compound	case	theory	remark	result
a-InGaZnO4 at a low density of 5.24 g/cm³	Ga atom (bonded to 4 O; 2.57 Å from the defect) at interstitial H (charge -1; as a hydroxyl; nearest metals Ga at 2.6 Å, In at 2.7 Å, In at 2.7 Å, In at 2.9 Å and Zn at 3.0 Å)	LAK on r2SCAN geometries	such values missed their lab check; a learned potential made the glass; metals trap two of the electrons, and in HSE06 such forms are almost never as stable as charge +1; includes a lasting rearrangement of the glass	quadrupole coupling C_Q of ⁷¹Ga -13.9 MHz
α-cristobalite SiO2(101) surface with 4.9 single silanol groups per nm²	C atom (in C8H12Ir; bonded to 2 H and 2 C; one of 4 alike) of the adsorbed product of the step O-H* + Ir(EtCp)(cod) → O-Ir(cod)* + EtCpH (cod = 1,5-cyclooctadiene), at a coverage of 0.61/nm²	r2SCAN ΔSCF on r2SCAN+rVV10 geometries	its lab check passed, but had no case like this; the product may have lower forms	core-level C 1s binding energy (from the vacuum level of the adsorbate-free surface, calibrated to one measured line) 290.19 eV
bare monoclinic HfO2(-111)	ordered monolayer of the phosphonic acid C10H6F17O3P (R-PO(OH)2 → RPO3H* + H*, R = 1H,1H,2H,2H-perfluorodecyl, H* on a surface anion), 3.44 molecules per nm², 3 per cell	rev-vdW-DF2	this kind of calculation missed its lab check; such changes were mostly too negative	change in work function on coating (the step in the vacuum level, with no band bending) 0.45 eV
Si(100)-(2×1), with one H on each dimer atom	Cl atom (bonded to Si of the surface) of reacted ClF3 (split into Cl (on Si) and 3 × F (on Si)), coverage 0.85 per nm²	r2SCAN on r2SCAN+rVV10 geometries	other products may be lower	Bader charge of Cl (ground state) -0.74 e; Bader charge of Cl (with the core hole, counting its charge) 0.00 e; adsorbate's gain of Bader electrons with the core hole (which overstates the charge transfer) 0.27
gaseous hexacarbonylchromium (Cr(CO)6)	C atom (bonded to O and Cr; one of 6 alike), isolated gas-phase molecule	RPBE ΔSCF on r2SCAN+rVV10 geometries	-	core-level C 1s binding energy (from the vacuum level, calibrated to one measured line) 293.22 eV; core-level C 1s binding-energy shift (relative to C bonded to 4 H in gaseous CH4) 2.38 eV
CCHCHCO* → CHCHC* + CO* on Ru(10-11)	-	optB88-vdW//rev-vdW-DF2	not checked against measurements	reaction energy (each species adsorbed separately) -0.35 eV